Calculated properties

Ti4SiN3 in P63/mmc
functional: DFT-r2SCAN
magnetic moment per atom: 0.00 μB/atom

(111)-oriented RuIr5 surface in Cmmm, #65
functional: DFT-r2SCAN
E_surf: 3.05 J/m2

(0001)-oriented MnGe2Se4 surface in R-3m, #166
functional: r²SCAN+rVV10
work function φ: 5.17 eV

ZrRh2Cu in P4/mmm, #123
functional: r²SCAN, from the Fermi surface
⟨ħω_p⟩: 4.35 eV

α-Bi2O2(SeO3) in Aem2
functional: DFT-r2SCAN
heat of formation: -1.20 eV atom⁻¹
lab value: formation enthalpy -959.49 kJ/mol (298.15 K, solution reaction calorimetry)

RbAuPb3 in I4mm, #107
functional: r²SCAN+rVV10
heat of formation: -0.22 eV atom⁻¹

SrCaLaBiO6 in Pc, #7
functional: DFT-HSE06
heat of formation: -2.45 eV atom⁻¹

Hf7Sn8OsF48 in I4/mmm, #139
functional: r²SCAN0
V/N: 20.9 Å³/atom

Ca2Ni9Ga in Cmmm
functional: DFT-r2SCAN
remark: the magnetic order is undecided
maximum local moment m_max: 0.64 Bohr magnetons
magnetization: 0.23 T
absolute value of the spin polarization at E_F: 54 %
energetic preference for ferromagnetism over the lowest-lying alternative ordering: 3 meV per magnetic atom

olivine-type Mg2GeSe4
functional: DFT-HSE06
theoretical bandgap: 2.41 eV
lab value: band gap 2.02 eV (orthorhombic, single crystal)

Li3CuO2 in Ibam, #72
functional: DFT-r2SCAN
heat of formation: -1.62 eV atom⁻¹

LaGaSe2 in Pm
functional: the RPA on the bulk modulus (on r²SCAN's orbitals)
bulk modulus in the random-phase approximation: 69 GPa

Y2O2(CN2) in P-3m1, #164
functional: DFT-HSE06
heat of formation: -2.27 eV atom⁻¹

(112)-oriented ZnTaO3 surface in P-1, #2
functional: DFT-r2SCAN
E_surf: 0.56 J/m2

CsGdHgTe3 in Cmcm, #63
functional: r²SCAN+rVV10
magnetic moment per atom: 0.00 μB/atom

Li3Ag3Sn in P63/m, #176
functional: r²SCAN+rVV10
crystal density: 6.49 g/cm³
energy relative to competing phases: 27 meV per atom
cohesive energy: 2.78 eV atom⁻¹
density of states at the Fermi level: 0.28 per eV per atom

(211)-oriented B2 YAl surface
functional: DFT-r2SCAN
E_surf: 1.26 J/m2

NbPd4Pt4 in I4/mmm, #139, O interstitial
functional: DFT-r2SCAN
binding energy (BE) of one additional O atom: -0.76 eV
relaxation volume Ω_rel of an interstitial oxygen atom: 12.9 Å3
ΔM_tot of the cell on adding one O atom: 0.00 Bohr magnetons

Zn4V2O9 in P21, #4, Ta on the vanadium site
functional: r²SCAN, against HSE06's band edges
donor level below the CBM: 3.34 eV
ionization energy of the deepest defect level, measured from the nearer band edge: 0.65 eV

ZnGa2GeN4 in P1, #1
functional: DFT-HSE06
magnetic moment per atom: 0.00 μB/atom

Sr4PbAs4 in P-43n
functional: DFT-HSE06
theoretical bandgap: 0.95 eV

CoZn3 in I4/mmm, #139
functional: DFT-r2SCAN
maximum local moment m_max: 1.28 Bohr magnetons
magnetization: 0.24 T
absolute value of the spin polarization at E_F: 53 %
energetic preference for ferromagnetism over the lowest-lying alternative ordering: 10 meV per magnetic atom

Cu2ZnGeTeS3 in Cm, Mo on Cu's site
functional: the study of a defect (r²SCAN, along one configuration coordinate)
full width at half-maximum (FWHM) of the defect-related PL band at 300 K: 0.28 eV
HR factor of the defect: 11.8

Sb4AsTe7 in P-3m1, #164
functional: vdW-DF3-opt2
heat of formation: -0.06 eV atom⁻¹

(101)-oriented NbPdSi surface in Pnma, #62
functional: DFT (LDA)
E_surf: 2.68 J/m2

Na2Ti3O7 in P21/m
functional: G0W0 with the Bethe-Salpeter equation (from r²SCAN)
theoretical optical energy gap from BSE on top of G0W0: 4.11 eV
lowest direct excitonic transition energy from G₀W₀ and the Bethe–Salpeter equation: 4.15 eV
theoretical exciton binding energy included in the optical gap: 1.17 eV
lab value: optical gap 3.7 eV (pristine, undoped, UV-vis diffuse reflectance)

TeSO4 in Cc, Sb on Te's site
functional: r²SCAN, against HSE06's band edges
donor level below the CBM: 3.31 eV
defect acceptor level above the valence band edge: 1.07 eV
ionization energy of the deepest defect level, measured from the nearer band edge: 1.07 eV
defect luminescence band maximum: 2.11 eV
classical capture barrier: 1.10 eV

(100)-oriented BaAg12 surface in I4/mmm, #139
functional: DFT-r2SCAN
remark: on the BaAg4 side of (100), O next to Ag and Ba, H to Ag
r²SCAN barrier height ΔE‡ for dissociating adsorbed H2O: 0.54 eV
dissociative chemisorption energy of H2O with fragments on neighbouring sites at the r²SCAN level: -1.13 eV
E_TS for H2O dissociation in r2SCAN: -0.14 eV

(100)-oriented IrSbSe4 surface in C2/m, #12
functional: r²SCAN+rVV10
semi-local DFT electron affinity (EA): 4.86 eV
semilocal ionisation potential IP = E_vac − E_V: 5.49 eV

alpha-GeSe
functional: vdW-DF-cx
crystal density: 5.61 g/cm³
energy relative to competing phases: 7 meV per atom
lab value: density 5.52 g/cm³ (orthorhombic)

ZnAlAsSe in R3m, #160, Pb on the As site
functional: the study of a defect (r²SCAN, against HSE06's band edges, with one trapped carrier's self-interaction removed)
energy of formation of the defect with the Fermi energy at the gap centre, in the growth limit that favours it: 2.01 eV

(103)-oriented Ac3P2S surface in Immm, #71
functional: DFT-r2SCAN
work function φ: 2.30 eV